First-principles data

[MACE-MPA-0 (machine-learned potential)] CuS (space group P4₂/mmc), under uniaxial strain of -1% in the [110] direction: E(ε) − E(0) = 0.116 meV/atom, longitudinal stress in uniaxial tension (+) or compression (−) = -0.202 GPa
[PBE+D3(BJ)] In₃GaSe₃S (space group P3m1), +1.5% isotropic strain within the (0001) plane: E(ε) − E(0) = 2.904 meV/atom, average in-plane normal stress (+ tensile, − compressive) = 1.244 GPa
[PBEsol] Nb5N6 (space group P63/mcm), +3.6% uniaxial strain along [11-20]: E(ε) − E(0) = 18.01 meV/atom, longitudinal stress in uniaxial tension (+) or compression (−) = 14.64 GPa
[PET-OMAD-S (machine-learned potential)] ZrVW (space group Imma), +2.4% isotropic strain within the (010) plane: E(ε) − E(0) = 10.64 meV/atom, average in-plane normal stress (+ tensile, − compressive) = 4.073 GPa
[PBE] Pb₂P₂O₇ (space group P2₁/c), +3% isotropic strain within the (001) plane: E(ε) − E(0) = 4.333 meV/atom, average in-plane normal stress (+ tensile, − compressive) = 1.245 GPa
[PET-OMat-S (machine-learned potential)] CoNi₃Si₈ (space group Pmmm), sheared by +3.38% between the [001] and [100] axes: E(ε) − E(0) = 1.473 meV/atom, σ_shear = 1.054 GPa
[PBEsol] NaAuF4 (space group I4/mcm), +2% biaxial strain in the (110) plane, other dimensions held: E(ε) − E(0) = 3.065 meV/atom, average in-plane normal stress (+ tensile, − compressive) = 1.654 GPa
[SevenNet-0 (machine-learned potential)] AgTaO₃ (space group R3̄c), under uniaxial strain of +3% in the [11̄00] direction: E(ε) − E(0) = 1.572 meV/atom, longitudinal stress in uniaxial tension (+) or compression (−) = 2.614 GPa
[PET-OMat-S (machine-learned potential)] InGaPAs (space group R3m), +2% isotropic strain within the (0001) plane: E(ε) − E(0) = 8.136 meV/atom, average in-plane normal stress (+ tensile, − compressive) = 2.500 GPa
[optB88-vdW] half-Heusler HfNiSn (space group F4̄3m), under uniaxial strain of -3% in the [111] direction: E(ε) − E(0) = 9.501 meV/atom, longitudinal stress in uniaxial tension (+) or compression (−) = -5.405 GPa
[PBE] Fe5B2Si (space group I4/mcm), -2.4% biaxial strain in the (001) plane (remark: doubtful): E(ε) − E(0) = 11.90 meV/atom
[PET-OMat-S (machine-learned potential)] WMoSi4 (space group C2/m), -2% uniaxial strain along [100]: E(ε) − E(0) = 7.420 meV/atom, longitudinal stress in uniaxial tension (+) or compression (−) = -8.907 GPa
[EAM (force field)] FeCoNi (space group I4mm), +1% biaxial strain in the (100) plane: E(ε) − E(0) = 1.997 meV/atom, average in-plane normal stress (+ tensile, − compressive) = 2.755 GPa
[PBE] Si4Ge3Sn (space group Cm), +1.6% uniaxial strain along [010]: E(ε) − E(0) = 2.257 meV/atom, longitudinal stress in uniaxial tension (+) or compression (−) = 1.936 GPa
[r²SCAN] SnGe (space group Imm2), +2% biaxial strain in the (010) plane: E(ε) − E(0) = 7.043 meV/atom, average in-plane normal stress (+ tensile, − compressive) = 1.882 GPa
[Tersoff (force field)] SiGe (space group P3m1), +3% isotropic strain within the (112̄0) plane: E(ε) − E(0) = 21.20 meV/atom, average in-plane normal stress (+ tensile, − compressive) = 5.073 GPa
[rigid-ion Morse (force field)] Sc₂Ti₂O₇ (space group C2/m), -0.75% isotropic strain within the (010) plane: E(ε) − E(0) = 0.864 meV/atom, average in-plane normal stress (+ tensile, − compressive) = -1.408 GPa
[PBE+D3(BJ)] MgTe (space group Fm3̄m), under uniaxial strain of +1% in the [111] direction: E(ε) − E(0) = 0.622 meV/atom, longitudinal stress in uniaxial tension (+) or compression (−) = 0.797 GPa
[PW91] Cd₂ZnTe₃ (space group I4̄m2), -3% isotropic strain within the (001) plane: E(ε) − E(0) = 8.524 meV/atom, average in-plane normal stress (+ tensile, − compressive) = -1.383 GPa
[PBE] Hf₂ZrTi₂N₅ (space group Cm), +1.2% isotropic strain within the (010) plane (remark: doubtful): E(ε) − E(0) = 5.357 meV/atom
[GFN1-xTB (tight binding)] zinc-blende AlP, -0.8% isotropic strain within the (110) plane: E(ε) − E(0) = 1.171 meV/atom, average in-plane normal stress (+ tensile, − compressive) = -1.141 GPa
[PBEsol+D3(BJ)] berndtite (SnS₂) (space group P3̄m1), +3% isotropic strain within the (0001) plane: E(ε) − E(0) = 14.72 meV/atom, average in-plane normal stress (+ tensile, − compressive) = 3.592 GPa
[PET-OMat-S (machine-learned potential)] spinel CdIn2Se4 (space group Fd-3m), +2.4% uniaxial strain along [111]: E(ε) − E(0) = 3.354 meV/atom, longitudinal stress in uniaxial tension (+) or compression (−) = 1.650 GPa
[CHGNet 0.3.0 (machine-learned potential)] TiSSe, freestanding sheet, -1.5% in-plane uniaxial strain perpendicular to the shortest lattice vector: E(ε) − E(0) = 0.837 meV/atom, uniaxial stress (tension positive) = -0.581 N/m